a Si vacancy near the SiO₂/4H-SiC(11̄00) interface (4H-SiC side of interface 2, depth 5.6 Å, site with 4 C neighbors) was studied in HSE06 hybrid DFT (remark: one site in one model; a metastable level; the defect moves or rebonds away from this site; this method missed its lab check; includes rebonding), where its E_opt(0 → -1) above E_V of 4H-SiC equals 3.02 eV, its reorganization energy in the final charge state, q = 0 → -1 equals 0.96 eV, its E_opt(-1 → 0) above E_V of 4H-SiC equals 1.07 eV, its reorganization energy in the final charge state, q = -1 → 0 equals 0.99 eV and its configuration coordinate displacement ΔQ for the 0/-1 transition equals 9.5 amu^½ Å.